Computed values

crystal; symmetry; theory; result
Sr₃O₂(AsO₄); Cmc2₁; r2SCAN meta-GGA; "elastic tensor component C44 36.5 GPa; elastic tensor component C55 37.7 GPa; elastic tensor component C66 17.5 GPa"
AgRuTeO6; P-31c; r2SCAN meta-GGA; "pressure derivative of the band gap -49.8 meV/GPa; calculated dE_g/d ln V 3.15 eV; calculated hydrostatic deformation potential of the lowest direct gap (dE/d ln V) 3.19 eV; d ln μ/d ln V of the magnetic moment μ 0.52; bulk modulus under hydrostatic loading 63.3 GPa"